When LuSeH [P-6m2] is calculated with PBEsol, the calculated smallest valence-to-conduction band gap at the same k-point is 1.618 eV.

When Rb2MgGeS4 [I-42m, tetragonal] is calculated with TASK, the calculated smallest valence-to-conduction band gap at the same k-point is 4.087 eV.